Compound & Space group & Case & Method & Density of states within about 0.4 eV of the Fermi level [states/eV per atom] \\
\hline
silicon sesquitelluride & - & Si_{Te}× in a sheet, 30 atoms/cell & HISS & 0.233 \\
WSe6ICl6 & P-1 & neutral Cl-on-Se antisite (site 3 of 3), 28-atom cell & DFT (r2SCAN) & 0.542 \\